Q: What does DFT-HSE06 give for tetragonal Al2SiS (space group I-42d, no. 122)?
A: The cell parameter a is 5.544 Å, the c lattice constant is 11.26 Å, the ρ is 2.190 g cm⁻³, the mean nearest-neighbour distance is 2.409 Å and the minimum distance between any two atoms is 2.404 Å.

Task: estimate the HSE12s result for the (010) surface of orthorhombic lithia (space group Pnma, no. 62) (thickness t = 7.7 Å).
Answer: conduction band minimum below the vacuum level 0.98 eV

Task: estimate the DFT-r2SCAN result for the (110) surface of tetragonal Ba2SrCa (space group P4mm, no. 99) (thickness t = 16.9 Å).
Answer: surface formation energy 0.38 J/m2

Q: What does r2SCAN+D3(BJ) give for a two-dimensional structure of monoclinic Hf4ZrSe8Te2 (space group Cm, no. 8) (1 monolayer)?
A: The mean nearest-neighbour distance is 2.694 Å, the vertical distance between the top and bottom atoms is 3.693 Å, the cell parameter a is 3.808 Å and the unit-cell parameter b is 32.98 Å.

Task: estimate the DFT-HSE06 result for the (11-20) surface of rhombohedral Pb2CdSnSe4 (space group R3m, no. 160) (thickness t = 4.2 Å).
Answer: surface formation energy 0.11 J/m2

Task: estimate the optB88-vdW result for a neutral missing Tc atom (6-fold site) in C14 Laves phase ScTc2 (periodic cell with 36 atoms).
Answer: near-Fermi-level density of states (DOS, window half-width ≈ 0.4 eV) 0.986 states/eV per atom

Task: estimate the SCAN+rVV10 result for the (110) surface of orthorhombic InGaSb2 (space group Pmc21, no. 26) (thickness t = 7.7 Å).
Answer: conduction band minimum below the vacuum level 4.02 eV

Q: What does DFT-r2SCAN give for Ge replacing Ga (9-fold site) in hexagonal CaAg6Ga4 (space group P-6m2, no. 187) (sublattice concentration 1/12)?
A: The cell parameter a is 7.427 Å, the c lattice constant is 4.316 Å, the average bond length at the dopant site (9 nearest neighbors) is 2.715 Å and the relative change in volume per atom is 0.252 %.

Q: What does r2SCAN+D3(BJ) give for a two-dimensional structure of monoclinic NbSn2PtS8 (space group P2/m, no. 10) (1 monolayer)?
A: The calculated band gap is 0.00 eV.

Q: What does PET-OMat-S (machine-learned potential) give for Ta4NiPt3Si4 (space group P-43m)?
A: The K_0 is 172 GPa.

Task: estimate the DFT-r2SCAN result for the (110) surface of Heusler NbCo2Al (space group Fm-3m, no. 225) (thickness t = 4.2 Å).
Answer: net magnetization 0.15 μB/atom

Task: estimate the PBE0-1/3 result for Sn replacing As (site 4 of 6) in trigonal InAl4BAs6 (space group P3m1, no. 156) (sublattice concentration 1/24).
Answer: calculated energy gap between occupied and unoccupied states 0.000 eV

Task: estimate the DFT (LDA) result for Hf substituting for Sc (next to 10 Cu and 8 Ni) in Sc2Ni5Cu5 (space group Pmmm) (1 in 4) (remark: doubtful: it includes the strain energy of another functional's geometry).
Answer: ΔE_sub 0.30 eV

Task: estimate the MACE-MPA-0 (machine-learned potential) result for rhombohedral FeNi6 (space group R-3, no. 148).
Answer: wavenumber of the lowest-lying optical phonon at the Brillouin zone centre (negative if imaginary) 164.4 cm⁻¹

Task: estimate the rev-vdW-DF2 result for triclinic CaMgP2Te3Se3 (space group P1, no. 1).
Answer: E_form -0.57 eV per atom

Task: estimate the DFT-r2SCAN result for hexagonal TiCrC2 (space group P63/mmc, no. 194).
Answer: cell parameter a 2.932 Å and c lattice constant 9.726 Å

Task: estimate the DFT-PBEsol result for tetragonal CoAg3Zn4 (space group P4/mmm, no. 123).
Answer: wavenumber of the lowest-lying optical phonon at the Brillouin zone centre (negative if imaginary) 56.50 cm⁻¹

Q: What does DFT-HSE06 give for the (001) surface of orthorhombic zinc metasilicate (space group Pnma, no. 62) (thickness t = 9.6 Å)?
A: The calculated band gap is 4.45 eV.

Q: What does DFT-PBEsol give for a neutral O vacancy (site 3 of 3) in LiLa2MoO6 (space group P21/c) (40-atom cell, from the pure elements)?
A: The formation energy is 5.40 eV.

Q: What does DFT-PBEsol give for substitutional As in gold (sublattice concentration 1/27)?
A: The near-Fermi-level density of states (DOS, window half-width ≈ 0.4 eV) is 0.279 states/eV per atom.

Q: What does DFT-PBEsol give for the (010) surface of monoclinic Ba3IrO6 (space group C2/m, no. 12) (thickness t = 6.0 Å) (remark: not the ground state)?
A: The E_vac − E_VBM is 3.27 eV.

Task: estimate the DFT-PBEsol result for tetragonal YFeB (space group P4/nmm, no. 129) (remark: without LO-TO splitting).
Answer: highest-frequency Γ mode without LO–TO splitting 585 cm⁻¹

Q: What does DFT-PBEsol give for Mn6Fe2Co3Ge (space group Amm2)?
A: The E_form is 0.01 eV per atom.

Q: What does AM05 give for the (11-20) surface of rhombohedral BaSr2Mg2In2 (space group R-3m, no. 166) (thickness t = 10.4 Å)?
A: The WF is 2.14 eV.